[PBE] (1 0 0)-oriented orthorhombic Ta₂W surface in Fmmm, 6.4 Å film (remark: doubtful: it includes the strain energy of another functional's geometry): surface formation energy = 3.28 J/m^2
[SevenNet-0 (machine-learned potential)] orthorhombic RuIrO₄ in Cmmm: mean atomic volume = 10.9 Å^3/atom